Computed values

With B3LYP-D4/C-PCM, we obtain for the aqueous oxidation of the Si-Si bond of SiF-Si at a corner of a ten-atom cage cut from silicon and capped with H, as on a (111) face (a cluster model of silicon) by H2O2 (explicit solvation by 3 extra waters, 1 molar etchant, oxidation in more than one elementary step) (remark: this method missed its lab check) a free-energy increase ΔG at 25 °C between the two states identified by ωB97M-V as setting the barrier of 84.7 kJ/mol.
Calculations on lanthanum-doped Hf0.5Zr0.5O2, antipolar orthorhombic phase (Pbca), 6.25% of cation sites doped, 1.56% of oxygen sites vacant as compensation (0% biaxial strain relative to the polar phase's (111) plane, lowest-energy orientation for this phase, one Hf15Zr15La2O63 SQS cell) with GGA-PBEsol (remark: not checked against measurements) yield a calculated band gap (counting any defect levels) of 3.61 eV.
With B2GP-PLYP-D3(BJ)//ωB97X-D3(BJ), we obtain for electron-impact dissociative attachment of BFI gas forming BF and I⁻ (remark: not checked against measurements) a thermodynamic threshold energy at 0 K of -1.59 eV.
Calculations on atomic H adsorbed on hydroxylated monoclinic ZrO2(-111), with 2.3 terminal OH, 2.3 bridging OH and 2.3 H2O per nm² (coverage 0.75 per nm²) with HSE06-D3//r2SCAN+rVV10 (remark: not checked against measurements) yield an electronic adsorption energy ΔE_ads, exothermic negative of -0.91 eV and an E(adsorbate/surface) − E(surface) − ½E(H2) of 1.35 eV.
With r2SCAN on HSE06 geometries, we obtain for substitutional Au on the Ga site (Au_Ga) in InGaZnO4 [P2/m, no. 10] (Ga and Zn ordered in rows, charge +1, spin 1/2, about Cs symmetry, nucleus: In with 6 O at 2.13 to 2.23 Å, 4.85 Å from the atom with the most spin, mean of 2 alike) (remark: the sign means little, as η is near 1) a quadrupolar coupling constant C_Q of ¹¹⁵In of 151 MHz.
Calculations on the CH3NC(CH3)(O)NCH3/Ru(0001) adsorption system with r2SCAN+rVV10//rev-vdW-DF2 (remark: the same calculation in rev-vdW-DF2 missed its lab check) yield a ΔE_form (ref. CH4(g), NH3(g), H2O(g), H2(g)) of 3.46 eV.
With r²SCAN, we obtain for substitutional Sn on the Hf site (Sn_Hf) in m-HfO2 (charge 0, atom: O with 3 Hf at 2.11 to 2.20 Å and 1 Sn at 2.39 Å, 2.4 Å from the defect) an O Bader charge q (ground state) of -1.34 e and a change in O Bader charge relative to the perfect crystal of 0.01 e.
With rev-vdW-DF2, we obtain for CH3CH(a) → CH3(a) + CH(a), TiN(100), N/Ti termination a r‡(C–C), breaking bond of 2.24 Å, a magnitude of the imaginary vibrational wavenumber at the saddle point, slab kept rigid of 314 1/cm, a net atomic Bader charges summed over the adsorbate in the transition state of -0.29 e and an E_ZPE(TS) − E_ZPE(IS) of -0.09 eV.
With r²SCAN, we obtain for antipolar orthorhombic (Pbca) ZrO2 with Al on 12.5% of the cation sites and compensating vacancies on 3.12% of the O sites (stress-free, one quasi-random Zr28Al4O62 cell) (remark: not checked against measurements) a smallest pseudocubic lattice constant of 5.027 Å, an intermediate axis length of the pseudocubic unit cell of 5.077 Å and a largest pseudocubic lattice parameter of 5.190 Å.
Calculations on the Kr + Ba system (two neutral atoms in free space) (zero of energy at infinitely separated atoms, lowest electronic state obtained) with scalar-relativistic ωB97M-V (remark: not checked against measurements) yield an interatomic potential at 0.8 Å of 602.4 eV, an interatomic potential at 0.9 Å of 388.0 eV, an interatomic potential at 1 Å of 262.6 eV, an interatomic potential at 1.1 Å of 183.5 eV, an interatomic potential at 1.2 Å of 130.7 eV and an interatomic potential at 1.3 Å of 93.44 eV.
Calculations on the reaction O-H* + HfCp(OMe)3 → O-Hf(C5H5)(OMe)2* + MeOH (HfCp(OMe)3 = (cyclopentadienyl)trimethoxohafnium) on Cu2O(100) slab with 5.6 bridge-bonded OH per nm² (native Cu oxide model) (10 Pa gas pressure, 1.43 nm² cell) with transition-state theory on r2SCAN+rVV10 (remark: this method missed its lab check on sticking probabilities) yield an activation energy of the reaction from the adsorbed state, from the local Arrhenius slope at 250 °C of 0.15 eV, a base-10 logarithm of the Arrhenius A factor for reaction from the adsorbed precursor state in s⁻¹ at 250 °C of 13.4, a base-10 logarithm of the unimolecular rate constant from the adsorbed state in s⁻¹ at 250 °C of 11.9, a log10(k_rev/s⁻¹) at 250 °C of 9.5 and a log10 of the reaction probability per impingement at T = 250 °C of 0.0.
With r2SCAN+rVV10, we obtain for one He atom in non-crystalline TiO2 (at the bottleneck in one periodic cell, closest contact 2.03 Å between He of the gas and O of the glass, opening centred 1.77 Å from the nearest atom of the undisturbed structure) (remark: not checked against measurements; a learned potential made the glass; what the saddle joins is unconfirmed; the barrier is only a lower bound for its path) an energy barrier for permeation from the gas phase to the highest saddle point on the most favourable path through the glass of 1.27 eV, an E_TS − E_min for diffusion (TS: highest point of the easiest path through the glass, min: lowest-energy site) of 1.14 eV and a zero-point energy correction to the permeation barrier of 0.07 eV.
With LAK + Boltzmann transport with a constant mean free path, we obtain for FeSi-type PtGa (geometry optimized at the r²SCAN level) (remark: not checked against measurements) a Δρ_⊥/ρ_0 (orbital, averaged over three axes, Bλ = 100 T·nm) of 1.8 %, a Δρ_⊥/ρ_0 (orbital, averaged over three axes, Bλ = 1000 T·nm) of 79 %, a longitudinal orbital magnetoresistance Δρ/ρ at Bℓ = 100 T nm, averaged over three axes of 0.37 % and a longitudinal orbital magnetoresistance Δρ/ρ at Bℓ = 1000 T nm, averaged over three axes of 9.5 %.
Calculations on the reaction Ir(CH2CHCHCH2)Cp(g) + 3 CH3OH(g) → Ir(s) + 9/2 C2H2(g) + 3 CO(g) + 7 H2(g) with ωB97M-V with measured sublimation enthalpies (remark: this method missed its lab check) yield a ΔH_298K for the reaction of 11.36 eV.
With PBEsol ΔSCF on HSE06 geometries, we obtain for an O atom (bonded to 3 Al at 1.76 to 1.95 Å; 2.7 Å into the amorphous Al2SiO5 from the interface at the Ga face (0001) of GaN) in a stack of Al2SiO5 on GaN(0001) (remark: atoms' shifts narrowly missed their lab check; one small model of the interface) an O 1s core-level shift with respect to the mean binding energy in the a-Al2SiO5 interior of -1.08 eV, an initial-state shift ΔE_B of the O 1s level relative to its mean in the interior of the amorphous Al2SiO5 of -0.81 eV and an electronic relaxation contribution to the O 1s BE shift from the average over interior oxygen atoms of the amorphous Al2SiO5 of -0.27 eV.
Calculations on the Cl + Se system (two neutral atoms in free space) (lowest-energy state found, separate α and β spatial orbitals) with scalar-relativistic r2SCAN yield a net number of unpaired electrons at 1.1 Å of 1, a net number of unpaired electrons at 1.2 Å of 1, a net number of unpaired electrons at 1.3 Å of 1, a net number of unpaired electrons at 1.4 Å of 1, a net number of unpaired electrons at 1.5 Å of 1 and a net number of unpaired electrons at 1.6 Å of 1.
Calculations on N_O in amorphous In-Ga-Zn-O (In:Ga:Zn = 5:1:6) (at an O site originally bonded to Zn at 1.97 Å, In at 2.05 Å, In at 2.12 Å, Zn at 2.33 Å, Fermi level at the conduction band minimum, against ½N2 and ½O2) with HISS (remark: a learned potential made the glass; not checked against measurements, and a related check on crystals missed; a single hole may be bound too weakly; one site in one model) yield a charged-state formation energy (q = 0) of 4.65 eV.
With ωB97X-D3(BJ), we obtain for gaseous BiMe2⁺ (singlet, cation of: dimethylbismuth) a q_Hirshfeld(Bi) of 0.90 e and a stockholder (Hirshfeld) charge on each methyl ligand of 0.05 e.
With PBEsol ΔSCF on HSE06 geometries, we obtain for a Hf atom (bonded to 5 O at 1.99 to 2.14 Å; 2.6 Å into the amorphous HfO2 from the SiO2/HfO2 interface nearest the channel's lower face) in a stack of Al-doped HfO2/SiO2/Si(001) (remark: atoms' shifts narrowly missed their lab check; one small model of the interface; a final state kept from drawing electrons into an empty level; the frozen core made Hf's shifts 21% too large in test molecules) a Hf 4f core-level shift with respect to the mean binding energy in the a-HfO2 interior of -0.08 eV, an initial-state shift ΔE_B of the Hf 4f level relative to its mean in the interior of the amorphous HfO2 of -0.18 eV and an electronic relaxation contribution to the Hf 4f BE shift from the average over interior hafnium atoms of the amorphous HfO2 of 0.10 eV.
With RPBE//rev-vdW-DF2, we obtain for the reaction C2H2* → CHC* + H* on Al/Ni-terminated NiAl(110) precovered with 12.8 Al per nm² (0.94 nm² cell) (remark: the barrier may be too high, as the path starts above the reactants' lowest state) a forward activation barrier from the adsorbed reactant of 1.60 eV, an E_a,app (from the gas-phase reactant) of 0.21 eV and an E_TS(covered) − E_TS(clean), both relative to the gas phase of 0.12 eV.
Calculations on the gas-phase reaction MoO2Cl2(py) → MoO2Cl2 + pyridine (py: pyridine) with PBE0-D3(BJ) (remark: this method missed its lab check) yield a BDE_298 of 75.0 kJ/mol and a reaction entropy at 298 K and 1 bar of 166 J/(mol K).
Calculations on Ge-doped m-Hf0.5Zr0.5O2 (P21/c), 6.25 cat% Ge (-1% biaxial strain relative to the polar phase's (001) plane, lowest-energy orientation for this phase, one Hf15Zr15Ge2O64 SQS cell) with HSE06 on r2SCAN+rVV10 geometries (remark: not checked against measurements) yield an E_HOMO − E_HOMO(polar Pca2_1 film), anion-aligned of 0.09 eV and a CBM relative to the polar Pca21 film's CBM, anion-aligned of -0.29 eV.
Calculations on SrAlGe [P-6m2] (r2SCAN structure) with LAK + Boltzmann transport with a constant relaxation time (remark: the same calculation in r2SCAN missed its lab check on Hall coefficients for a constant mean free path; the lattice has imaginary phonons at 295 K in one or more functionals; the mean Hall coefficient's sign depends on the scattering that is assumed) yield a normal Hall coefficient at 295 K (low field along a, negative for n-type conduction) of 0.705 ×10⁻¹⁰ m³/C, a low-field ordinary Hall coeff. (295 K, B ∥ c, n-type negative) of -0.163 ×10⁻¹⁰ m³/C and an ordinary R_H at 295 K (low-field limit, directional average, negative if electron-like) of 0.416 ×10⁻¹⁰ m³/C.
Calculations on the +2 charge state of a peroxide created by self-trapping of holes in a-Ga-Zn-O (Ga-to-Zn ratio of 5 to 1) (on atoms at most a few Å from an O site at the VB maximum, starting bond distances to Ga/Ga/Zn = 1.83/1.84/2.01 Å) with DD-PBE0 (remark: a learned potential made the glass; not checked against measurements, and a related check on crystals missed; a single hole may be bound too weakly; one site in one model; a lower form of another sort isn't counted) yield a U_eff of -1.92 eV.
Calculations on the gas-phase dissociative electron attachment e⁻ + MgCl(OEt) → MgCl⁻ + OEt with B2GP-PLYP-D3(BJ)//ωB97X-D3(BJ) (remark: not checked against measurements; a structure keeps a stray imaginary mode) yield a thermodynamic threshold energy at 0 K of 2.55 eV.
With HSE06 on r2SCAN geometries, we obtain for InP:Sn (F-43m, N_Sn = 7.3×10²⁰ cm⁻³, 3.7% of In sites) (periodically repeated neutral impurity, at the pure host's r2SCAN+rVV10 lattice constants, SOC not included) (remark: not checked against measurements) a ratio of doped to pristine band group velocity at the Fermi level, with supercell folding corrected for of 1, a spectral weight of the unfolded band at the Fermi surface of 91 %, a fraction of the band's weight on tin at the Fermi surface of 10 % and a replaced-atom character of the undoped band at the Fermi surface of 2.2 %.
Calculations on gaseous Zr(OiPr)4 (name: tetraisopropoxozirconium) with ωB97X-D3(BJ) yield a distance between the central Zr atom and a coordinating O atom of 1.931 Å, a smallest angle between two Zr–O bonds at the same Zr atom of 109 ° and a θ_max(O–Zr–O) of 110 °.
Calculations on an antiparallel bilayer of GaSe-type AlS on H-MoTe2 in AbA BaaB stacking (sites lettered from the bottom, anions in capitals, strained to a common lattice) with HSE06 on r2SCAN+rVV10 geometries (remark: not checked against measurements) yield a calculated band gap of 1.24 eV.
Calculations on gaseous ZnMe(hfac) (name: (hexafluoroacetylacetonato)(methyl)zinc) with ωB97M-V//ωB97X-D3(BJ) yield a C 2p character of the added electron's orbital in the geometry-optimised anion of 62 %, an O 2p character of the added electron's orbital in the geometry-optimised anion of 29 %, a F 2p character of the added electron's orbital in the geometry-optimised anion of 5 %, a residual weight of the relaxed anion's extra-electron orbital after projecting out the occupied free-atom shells of 4 % and an RMS radius of the excess-electron orbital in the relaxed anion of 2.0 Å.
With rev-vdW-DF2//r2SCAN+rVV10, we obtain for the reaction C4H12NOSi* + H2 → C4H13NOSi + H* at a full inhibitor layer of bis(dimethylamino)dimethylsilane (bound by SiMe2(NMe2)2 + H* → SiC4H12N* + C2H7N; 1.8 per nm²) on a-Al2O3 (7.2 OH/nm²) (1.11 nm² supercell) (remark: r2SCAN+rVV10 missed its lab check on layers' densities and losses; an unconfirmed saddle; one patch of a glass that a learned potential made; the slab has a lower form) a barrier height measured from the adsorbed state of 1.87 eV and a TS energy relative to separated reactants of 1.80 eV.
Calculations on the gas-phase reaction [Mg(CF3)2]2 → 2 Mg(CF3)2 with ωB97M-V//PBE0-D3(BJ) (remark: not checked against measurements; a species has a lower, rearranged form) yield a reaction enthalpy for dissociation at 298 K of 192.4 kJ/mol, a ΔG (298 K, 1 bar) of 136 kJ/mol, a ΔG (500 K, 1 bar) of 98 kJ/mol and a ΔG (700 K, 1 bar) of 62 kJ/mol.
Calculations on the reaction phenol → OPh* + H* (by O-H scission, opening one of the surface's Si-N bonds) on amorphous Si3N4 with 4.3 NH2 and 4.3 NH per nm² (1.16 nm² cell) with r2SCAN+rVV10 (remark: its edge-sharing tetrahedra may be unusually reactive; one patch of a glass that a learned potential made; the slab has a lower form) yield a length of the H-N bond created by the reaction, measured in the product of 1.01 Å and a length of the O-Si bond created by the reaction, measured in the product of 1.69 Å.